Calculated properties

Tl [Fm-3m, cubic] by DFT (r2SCAN) -> net moment 0.00 μB per atom
Ga4GeSb2Te [I-42m, tetragonal] by r2SCAN+rVV10 -> volume 27.3 Å³ per atom
Tb16AlP15(3 1 0) surface [Im-3m, cubic] by DFT-PBEsol -> surface energy 1.12 J/m²
CaB2C6 [P6/mmm, hexagonal] by DFT (r2SCAN) -> density 2.16 g/cm³, energy above competing phases 34 meV/atom, cohesive energy 6.89 eV/atom, states at Fermi level 0.04 per eV per atom
CaBi6O4(PO4)4 [P-1, triclinic] by hybrid DFT (HSE06) -> energy of formation -1.97 eV per atom
monticellite (CaMgSiO4) by r2SCAN+rVV10 -> net moment 0.00 μB per atom
Be2GeSiN4 [I-4, tetragonal] by hybrid DFT (HSE06) -> computed least direct gap 4.83 eV, computed band gap with spin-orbit coupling 4.70 eV, density 4.17 g/cm³, energy above competing phases 8 meV/atom
Li3BaIn9 [C2/m] by DFT (r2SCAN) -> volume 24.4 Å³ per atom